## Zr<sub>3</sub>Mn<sub>2</sub>Cu (P4/mmm)
r2SCAN results
permittivity at 633 nm (ε1): -2.8
permittivity at 633 nm (ε2): 15

## Bi6MnSe10 (R-3m)
r2SCAN+rVV10 results
field gradient Vzz (Mn): 1.00 ×10²¹ V/m²
field gradient's asymmetry (Mn): 0.00
quadrupole coupling size (Mn): 7.96 MHz
highest NQR line (Mn): 2.39 MHz

## C<sub>4</sub>H<sub>8</sub>CuN<sub>2</sub>O<sub>6</sub> (P2<sub>1</sub>/c)
r2SCAN+rVV10 results
elastic constant (C46): -5.2 GPa

## KMgPuBr6 (P-31c)
r2SCAN+U results
volume: 36 Å³ per atom

## MnCoRhGe (F-43m)
r2SCAN results
site moments (Mn): 3.53 μB
site moments (Co): 1.38 μB
site moments (Rh): 0.30 μB
site moments (Ge): -0.05 μB

## Na<sub>2</sub>PtO<sub>3</sub> (Fddd)
r2SCAN results
distance to the next valence band: 0.05 eV

## Hg<sub>2</sub>NpBr<sub>4</sub> (P-1), 237Np Mössbauer spectroscopy
r2SCAN results
isomer shift against NpAl2 (Np): 31 mm/s

## Na3SbTe3 (P213)
HSE06 results
calculated least direct gap: 2.12 eV
calculated band gap with spin-orbit coupling: 1.88 eV
calculated least direct gap with spin-orbit coupling: 1.89 eV